Computed values

With r²SCAN, we obtain for Na3In(PO4)2 (C2/m, #12) (remark: has imaginary modes) a most imaginary phonon frequency of -25 cm-1, a highest phonon frequency of 1196 cm-1 and a highest longitudinal phonon frequency at gamma of 1196 cm-1.
With r2SCAN+U, we obtain for NiMnTeO6 (P4_2nm, #102) a net magnetic moment of 0.56 μB/atom.
With r²SCAN, we obtain for MgCu2-type SrPt2 a vibrational free energy (50 K) of 20 meV/atom, a vibrational free energy (100 K) of 13 meV/atom, a vibrational free energy (200 K) of -13 meV/atom, a vibrational free energy (298 K) of -52 meV/atom, a vibrational free energy (600 K) of -215 meV/atom and a vibrational free energy (1000 K) of -491 meV/atom.
Calculations on vanadyl phosphate (C2/m, #12) with HSE yield an electronic permittivity of 3.61, a refractive index of 1.90, a birefringence of 0.339, a reflectance below the gap of 0.096 and an electronic polarisability of 8.91 Å³ per formula unit.
Calculations on In2TiO5 (Pnma) with r²SCAN yield a strongest Raman line of 725 cm-1, a strongest Raman line percent of area of 17, a strongest Raman line efficiency of 220 ×10⁻⁹ per cm per sr, a total Raman efficiency of 1300 ×10⁻⁹ per cm per sr and a mean electronic permittivity of 4.97.
With r2SCAN with spin–orbit coupling, we obtain for electrons in rhodium trifluoride (R-3c, #167) (remark: The undoped crystal's own electrons and holes change the coefficient by 10 μV/K or more up to 10¹⁸ per cm³ at 900 K, and the second set's often at heavier doping and lower temperature too. Those values hang on the gap, and on giving electrons and holes the same relaxation time. r2SCAN usually makes a gap too narrow. HSE06 gives these bands a gap of 3.12 eV) a Seebeck coefficient at 600 K (doping 1e+18 per cm³) of -859 μV/K, a Seebeck coefficient at 600 K (doping 1e+19 per cm³) of -661 μV/K, a Seebeck coefficient at 600 K (doping 1e+20 per cm³) of -462 μV/K and a Seebeck coefficient at 600 K (doping 1e+21 per cm³) of -266 μV/K.
With HSE06 with spin–orbit coupling, we obtain for AgAuAl2O4 (P-6m2, #187) a undoped Seebeck coefficient (a, 900 K) of 505 μV/K and a undoped Seebeck coefficient (c, 900 K) of -869 μV/K.
Calculations on Li4Zn(NH2)6 (C2221) with r²SCAN yield an elastic constant (C11) of 37.8 GPa, an elastic constant (C12) of 11.0 GPa, an elastic constant (C13) of 9.9 GPa, an elastic constant (C22) of 61.8 GPa, an elastic constant (C23) of 12.2 GPa and an elastic constant (C33) of 40.0 GPa.
Calculations on MgNiFe4O8 (C2/m, #12) with r2SCAN+U and HSE06 yield an electronic permittivity of 5.02, an ionic permittivity of 8.25, a refractive index of 2.24, a birefringence of 0.050, a reflectance below the gap of 0.146 and an electronic polarisability of 20.0 Å³ per formula unit.
Calculations on IrP2O7 (P-1, #2) (temp. 600 K) with r²SCAN yield a median free path (heat carriers) of 19 nm, a median speed (heat carriers) of 3.2 km/s and a median lifetime (heat carriers) of 5.3 ps.
With r2SCAN+rVV10, we obtain for LaAgMgTe3 (P2_1/m, #11) (temp. 300 K) a frequency below which heat is carried (50%) of 28 cm-1 and a frequency below which heat is carried (90%) of 99 cm-1.
With r2SCAN+rVV10, we obtain for MgMnTe2 (P-4m2, #115) (temp. 300 K) a lattice thermal conductivity (a) of 10 W/(m K), a lattice thermal conductivity (b) of 10 W/(m K) and a lattice thermal conductivity (c) of 11 W/(m K).